{"compound": "GaSbO3", "space_group": "Pnma", "method": "HSE06+D3", "calculated band gap [eV]": 2.79}
{"compound": "UGeTe4", "space_group": "Cmc21", "method": "HSE06+D3", "volume [Å³/atom]": 29.5}
{"compound": "PbCd7Be8Te16", "space_group": "P-4", "method": "r2SCAN+rVV10", "volume [Å³/atom]": 28.3}
{"compound": "Mg23SnW7MoO48", "space_group": "P1", "method": "r2SCANh", "calculated band gap [eV]": 0.83}
{"compound": "La15Ge9O", "space_group": "P63mc", "method": "r²SCAN", "shear modulus [GPa]": 29, "Young's modulus [GPa]": 73}
{"compound": "Zn2PI", "space_group": "Pna21", "system": "(011) facet", "method": "r2SCAN+rVV10", "surface energy [J/m2]": 0.47}
{"compound": "B19 MoIr", "space_group": "Pmma", "system": "(011) surface", "method": "r²SCAN", "surface energy [J/m2]": 2.92}
{"compound": "SmTiO2N", "space_group": "Pc", "method": "r²SCAN", "density [g/cm³]": 6.86}